Calculated properties

cubic WC, -1.5% biaxial strain in the (110) plane by LDA → near-Fermi-level density of states (DOS, window half-width ≈ 0.2 eV) 0.513 states/eV per atom
TaNbRu5Pt in Pmm2, -3% biaxial strain in the (001) plane by PBEsol → near-Fermi-level density of states (DOS, window half-width ≈ 0.2 eV) 0.992 states/eV per atom, E_strain 37.40 meV/atom, average in-plane normal stress (+ tensile, − compressive) -13.51 GPa
TiHfSiGe in Pmm2, on the lattice of TiTaSiGe by PBEsol → near-Fermi-level density of states (DOS, window half-width ≈ 0.2 eV) 0.585 states/eV per atom
CdSnSeTe in R3m by WC → near-Fermi-level density of states (DOS, window half-width ≈ 0.2 eV) 0.183 states/eV per atom, average band velocity magnitude at EF 5.234 10⁵ m/s
WN in C2/m by TPSS → near-Fermi-level density of states (DOS, window half-width ≈ 0.2 eV) 0.171 states/eV per atom, average band velocity magnitude at EF 3.981 10⁵ m/s
Ni4GeSi3 in Pm, +1.12% shear strain between [001] and [100] by optB88-vdW → near-Fermi-level density of states (DOS, window half-width ≈ 0.2 eV) 0.307 states/eV per atom, E_strain 0.592 meV/atom, τ 1.326 GPa
1T-TiSe2 in P-3m1 by PBE+D3(BJ) → near-Fermi-level density of states (DOS, window half-width ≈ 0.2 eV) 0.313 states/eV per atom, average band velocity magnitude at EF 4.182 10⁵ m/s
NiAu2Sn in F-43m by PBE → near-Fermi-level density of states (DOS, window half-width ≈ 0.2 eV) 0.571 states/eV per atom, average band velocity magnitude at EF 6.092 10⁵ m/s
hexagonal NiSe in P63/mmc by r2SCAN → near-Fermi-level density of states (DOS, window half-width ≈ 0.2 eV) 0.628 states/eV per atom, average band velocity magnitude at EF 4.055 10⁵ m/s
Co4GeAs in P-6m2 by PBE (remark: doubtful) → near-Fermi-level density of states (DOS, window half-width ≈ 0.2 eV) 0.914 states/eV per atom
TaW2N3 in Cm, on the lattice of TaNb2N3 by r2SCAN → near-Fermi-level density of states (DOS, window half-width ≈ 0.2 eV) 0.440 states/eV per atom
Ni2GeSi in P21/m, on the lattice of Pt2GeSi by PBEsol → near-Fermi-level density of states (DOS, window half-width ≈ 0.2 eV) 0.403 states/eV per atom